Calculated properties

GGA-PBEsol predicts that neutral Zn on the Co site (Zn_Co) in Co1 O2 Zn1 (Pc, #7) (32-atom cell, from the pure elements) has a formation energy E_f of -1.65 eV.

rSCAN predicts that a Sb-on-S substitution (Sb_S) (site 1 of 3) in orpiment (As2S3) (P21/c, #14) (1 in 24) (remark: doubtful: it includes the strain energy of another functional's geometry) has a ΔE_sub of 1.28 eV.

DFT-LDA predicts that ordered Ga0.875Al0.125P0.5As0.5 (R3m, #160) (remark: doubtful: it includes the strain energy of another functional's geometry) has a formation energy per atom of -0.37 eV per atom.

MACE-MPA-0 (machine-learned potential) predicts that Co5 Pt4 (I4/mmm, #139) has a formation energy per atom of -0.09 eV per atom.

GGA-PBEsol predicts that a (1 0 0)-oriented surface of Cs2 I4 Mg1 (I4/mmm, #139) (5.8 Å film) has a calculated electronic band gap of 3.02 eV.

r²SCAN gives a (10-10)-oriented surface of B6 Hf1 Sc2 (P6/mmm, #191) (18.8 Å film) an average DOS within approximately ±0.2 eV of the Fermi level of 0.269 states/eV per atom.

rVV10 predicts that a 2D form of Bi1 I1 Mg1 Sr1 (R-3m, #166) (1 layer) has a VBM depth below vacuum of 4.99 eV.

HSE predicts that a neutral vacancy on the Y sublattice (V_Y) (11-fold site) in Bi2 Pd1 Y6 (P31m, #157) (27-atom cell) has an average DOS within approximately ±0.4 eV of the Fermi level of 0.859 states/eV per atom.

r2SCAN+D3(BJ) gives a 2D form of ordered Zr0.5Ti0.5SeTe (Pm, #6) (2 layers) an E_vac − EF of 5.14 eV.

r²SCAN predicts that a (110) surface slab of Cd1 Sb2 Si1 (about 9 Å thick (on the ordered crystal's own axes), with As for the outermost Sb) has an EA of 4.49 eV.

HSE gives a W-on-Sc substitution (W_Sc) (8-fold site) in Ge3 Sc5 (P63/mcm, #193) (1 in 20) (remark: doubtful: it includes the strain energy of another functional's geometry) a ΔE_sub of 1.96 eV.

PET-OMAD-S (machine-learned potential) gives a neutral Sc vacancy (next to 1 Ni, 6 Sc and 7 Zn) in Sc6NiZn5 (Cmmm) (36-atom cell, from the pure elements) a formation energy E_f of 2.16 eV.